{"formula": "Ga7P2AsSb4", "sg": "R3m", "case": "neutral P self-interstitial, periodic cell with 42 atoms", "xc": "BEEF-vdW", "calculated gap between the highest occupied and lowest unoccupied levels [eV]": 0.000}
{"formula": "Ca2PN3", "sg": "Cmce", "case": "(001) surface, 5.6 Å film", "xc": "HSE06", "E_surf [J m⁻²]": 1.20}
{"formula": "CsCdInP2", "sg": "C2/m", "xc": "HSE06", "lattice parameter a [Å]": 14.06, "lattice constant b [Å]": 4.355, "lattice constant c [Å]": 10.26, "ρ [g/cm³]": 4.517, "mean NN distance [Å]": 2.794, "conventional-cell β [deg]": 98.99}
{"formula": "LaTaO4", "sg": "Cmc21", "case": "(110) surface, 3.8 Å film", "xc": "GAM", "remark": "doubtful: it includes the strain energy of another functional's geometry", "E_surf [J m⁻²]": 0.58}
{"formula": "FeCoPdNi", "sg": "P4mm", "xc": "GGA-PBEsol", "wavenumber of the lowest-lying optical phonon at the Brillouin zone centre (negative if imaginary) [1/cm]": 120.9}
{"formula": "Pb4S2SeTe", "sg": "Pm", "case": "Cl substituting for S (site 1 of 2), 1 in 8", "xc": "r2SCAN+rVV10", "calculated largest energy gap near the Fermi level [eV]": 0.406, "calculated gap between the highest occupied and lowest unoccupied levels [eV]": 0.000}
{"formula": "H4CoO2Br2", "sg": "C2/m", "case": "neutral O self-interstitial, periodic cell with 27 atoms", "xc": "PBEsol+DMFT", "maximum long-time d-shell magnetic moment in the paramagnetic phase [μB]": 2.871, "maximum instantaneous local moment of a d shell [μB]": 2.895}
{"formula": "BaNiSi", "sg": "Cmce", "case": "(001) surface plane, thickness t = 15.0 Å", "xc": "GGA-PBEsol", "D(E) averaged from about 0.2 eV below to about 0.2 eV above EF [states/eV per atom]": 0.836}
{"formula": "ZrTi2TaGe2", "sg": "P4mm", "case": "neutral Ti monovacancy, periodic cell with 24 atoms", "xc": "r²SCAN", "D(E) averaged from about 0.4 eV below to about 0.4 eV above EF [states/eV per atom]": 0.699}
{"formula": "Ca2Pt4Zn3Ga", "sg": "P-4m2", "case": "neutral Pt monovacancy (site 2 of 3), periodic cell with 30 atoms", "xc": "HSE06", "D(E) averaged from about 0.4 eV below to about 0.4 eV above EF [states/eV per atom]": 0.288}
{"formula": "Nb2Mo3", "sg": "P4/mmm", "case": "(110) surface plane, thickness t = 4.5 Å", "xc": "GGA-PBEsol", "electron work function [eV]": 4.48}
{"formula": "PbMn2Br6", "case": "I replacing Br (next to 3 Mn) in a sheet, 1 in every 18 substituted", "xc": "LDA", "M_tot per cell [μB]": 30, "maximum atom-resolved spin moment [μB]": 4.784}
{"formula": "ZrTi2Se6", "case": "neutral Se monovacancy (next to 1 Ti and 2 Zr) in a sheet, periodic cell with 27 atoms", "xc": "HSE06", "calculated largest energy gap near the Fermi level [eV]": 0.956, "calculated gap between the highest occupied and lowest unoccupied levels [eV]": 0.025}
{"formula": "Sc2V2GeSi", "sg": "P4mm", "xc": "HSE06", "D(E) averaged from about 0.4 eV below to about 0.4 eV above EF [states/eV per atom]": 0.438, "degree of spin polarisation around EF [%]": 31.54, "maximum atom-resolved spin moment [μB]": 0.249}
{"formula": "SnGeSeTe", "sg": "Cm", "xc": "GGA-PBEsol", "lattice parameter a [Å]": 7.230, "lattice constant b [Å]": 4.174, "lattice constant c [Å]": 7.481}
{"formula": "MgGa3", "sg": "I4/mmm", "case": "neutral Ga monovacancy (site 1 of 2), periodic cell with 36 atoms", "xc": "BEEF-vdW", "D(E) averaged from about 0.4 eV below to about 0.4 eV above EF [states/eV per atom]": 0.383}
{"formula": "Ag2AlTe3", "sg": "Cc", "xc": "HSE06", "D(E) averaged from about 0.4 eV below to about 0.4 eV above EF [states/eV per atom]": 0.403}
{"formula": "Ta5VC3", "sg": "P3m1", "case": "neutral Ta monovacancy (site 3 of 5), periodic cell with 36 atoms", "xc": "r2SCAN+SOC", "D(E) averaged from about 0.4 eV below to about 0.4 eV above EF [states/eV per atom]": 0.389}
{"formula": "BaIr2BAs", "sg": "I4mm", "case": "(100) surface plane, thickness t = 9.9 Å", "xc": "HSE06", "electron work function [eV]": 3.69}
{"formula": "Rb5Co2O4", "sg": "P-1", "case": "Ir replacing Co (3-fold site), 1 in every 8 substituted", "xc": "r2SCAN+rVV10", "M_tot per cell [μB]": 18, "maximum atom-resolved spin moment [μB]": 2.350}
{"formula": "VW2Si6", "sg": "I4/mmm", "case": "Nb replacing vanadium, 1 in every 4 substituted", "xc": "SCAN+rVV10", "D(E) averaged from about 0.4 eV below to about 0.4 eV above EF [states/eV per atom]": 0.234}
{"formula": "CoNi3Cu2", "sg": "P3m1", "case": "(11-20) surface plane, thickness t = 7.4 Å", "xc": "HSE06", "remark": "doubtful: it includes the strain energy of another functional's geometry", "E_surf [J m⁻²]": 1.54}
{"formula": "Fe5Co3", "sg": "I4/mmm", "case": "(100) surface, 4.0 Å film", "xc": "PBEsol+SOC", "magnetic moment [μB/atom]": 2.39}
{"formula": "PbSn2Se2Te", "sg": "P3m1", "case": "(11-20) surface plane, thickness t = 6.5 Å", "xc": "HSE06", "E_surf [J m⁻²]": 0.33}
{"formula": "CaAu4Al8", "sg": "I4/mmm", "xc": "MACE-MPA-0 (machine-learned potential)", "G_VRH [GPa]": 31.15, "Young's modulus (Voigt–Reuss–Hill average) [GPa]": 84.53, "second-order elastic constant C11 [GPa]": 168.0, "second-order elastic constant C12 [GPa]": 72.55, "second-order elastic constant C13 [GPa]": 74.00, "second-order elastic constant C33 [GPa]": 120.7}
{"formula": "Zr2MoW3O16", "sg": "P1", "xc": "r²SCAN", "median photon energy hν for optical transitions [eV]": 7.364, "formation energy referenced to the C2/c phases of ZrMo2O8 and ZrW2O8 [meV per atom]": 1.151}
{"formula": "Ti6Ga2C", "sg": "Fm-3m", "xc": "r²SCAN", "remark": "doubtful", "ΔEf [eV per atom]": -0.53}
{"formula": "La2Pd3ZnGe4", "sg": "P-4m2", "case": "neutral Zn self-interstitial, periodic cell with 30 atoms", "xc": "GGA-PBEsol", "D(E) averaged from about 0.4 eV below to about 0.4 eV above EF [states/eV per atom]": 0.377}
{"formula": "NaAuGe", "sg": "Imm2", "case": "Zn replacing Au, 1 in every 8 substituted", "xc": "HSE06", "energy of substitution [eV]": 0.32}
{"formula": "SmTlSe2", "sg": "R-3m", "case": "(11-20) surface plane, thickness t = 4.2 Å", "xc": "HSE06", "IP [eV]": 5.19}
{"formula": "FeCu2In4", "sg": "Fmmm", "xc": "r²SCAN", "V/N [Å³ per atom]": 18.4}
{"formula": "Y2Ni4ZnAs3", "sg": "P-4m2", "xc": "r²SCAN", "D(E) averaged from about 0.4 eV below to about 0.4 eV above EF [states/eV per atom]": 0.525}